Computed values

r2SCAN+rVV10 predicts that monolayer α-In₂Se₃-type Ga₂Se₂Te whose planes run Se, Ga, Se, Ga, Te from the bottom (reversed polarity (4-fold metal at top), cell clamped to the polar one (4-fold metal at bottom)) (remark: not checked against measurements) has a closest Ga–Se contact around 6-coordinate Ga of 2.55 angstrom, a max d(Ga-Se) for CN(Ga) = 6 of 2.75 angstrom, a Ga–Se bond length at 4-coordinated Ga of 2.33 angstrom and a Ga–Te bond length at 4-coordinated Ga of 2.61 angstrom.